First-principles data

Compound; Symmetry; Theory; Remark; Highest Γ-point phonon frequency [1/cm]
AlGa3Se4; C2; HSE06; without LO-TO splitting; 387